Li3In (space group Fm-3m) by isotropic Eliashberg theory in PBEsol => superconducting temperature by isotropic Eliashberg theory 1.0 K
HfSe2S (space group P21/m), temperature: 300 by r2SCAN+D4 => lattice thermal conductivity in r2SCAN with dispersion forces at 300 K in the best direction 3.4 W/(m K), mean lattice thermal conductivity with one isotope of each element at 300 K by the Boltzmann equation in r2SCAN 1.93 W/(m K), mean width of the phonons, as a share of their frequency, in r2SCAN with dispersion forces at 300 K 6.3 %, share of the lattice thermal conductivity that is tunnelling between modes at 300 K by the Boltzmann equation in r2SCAN 7 %, share of the heat-carrying phonons' scattering that is by four-phonon collisions at 300 K by the Boltzmann equation in r2SCAN 24 %, free path beyond which half of the heat is carried at 300 K by the Boltzmann equation in r2SCAN 5.3 nm